We ran r²SCAN on HfNbC [R3m] and found that its DOS within ~0.2 eV of E$_F$ is 0.621 states/eV per atom, its ⟨v$_F$⟩ is 4.095 10⁵ m/s, its direction-averaged Drude plasma frequency is 4.618 eV, its Drude plasma frequency for light polarized in the basal plane is 4.291 eV, its ω$_p$ ∥ c is 5.210 eV and its ρ$_{0λ}$ averaged over transport directions is 10.73 10⁻¹⁶ Ω m². When V2CGe [R-3m] is calculated with SG4, the DOS within ~0.2 eV of E$_F$ is 0.929 states/eV per atom and the ⟨v$_F$⟩ is 3.278 10⁵ m/s. When L12-ordered Fe$_3$Pt is calculated with LDA (VWN), the DOS within ~0.2 eV of E$_F$ is 1.235 states/eV per atom, the ⟨v$_F$⟩ is 2.969 10⁵ m/s, the spin polarization ratio near the Fermi energy is -46.06 % and the maximum local spin moment is 2.658 μB. Measurements on it find an ordered moment of 2.7 μB (Cu3Au type, for Fe, 4.2 K, atomically ordered). We ran PBEsol on LaRuC$_2$ [Cmcm] and found that its DOS within ~0.2 eV of E$_F$ is 0.570 states/eV per atom, its Voigt–Reuss–Hill shear modulus is 85.51 GPa, its Young's modulus (Voigt–Reuss–Hill average) is 218.9 GPa, its ν$_H$ is 0.280, its aggregate compressional wave velocity V$_P$ is 5.962 km/s and its polycrystalline shear wave velocity is 3.297 km/s.